formula, space group, case, functional, remark, result
PbGe3Se3Te, No. 123, -, PBE, doubtful: it includes the strain energy of another functional's geometry, formation energy per atom -0.2 eV atom⁻¹
CuAlSiSe4, I-4, +1.5% biaxial strain in the (001) plane, PBE, without LO-TO splitting, maximum zone-center phonon frequency (no LO-TO splitting) 390 cm-1